{"formula": "amorphous indium-zinc oxide (1:3 In:Zn)", "case": "Zn atom (bonded to 4 O; 2.64 Å from the defect) at an O vacancy (charge +2; the missing O was bonded to 4 Zn; nearest metals Zn at 2.4 Å, Zn at 2.5 Å, Zn at 2.6 Å, Zn at 2.6 Å and Zn at 3.3 Å)", "xc": "DFT (r2SCAN)", "remark": "not checked against measurements; a learned potential made the glass; includes a lasting rearrangement of the glass; without the cell's charged background, about 0.2 eV higher per unit of positive charge; with the core hole its sign may differ", "Zn 1s binding energy shift without final-state effects, relative to the Zn average in the defect-free film [eV]": -0.48, "defect-induced initial-state shift in the Zn 1s binding energy of the same atom [eV]": -0.11}